DFT results

ordered Hf0.8Zr0.2N (R-3m, no. 166), (0001) biaxial strain, ε = -1% by PBE => volume 11.6 A^3/atom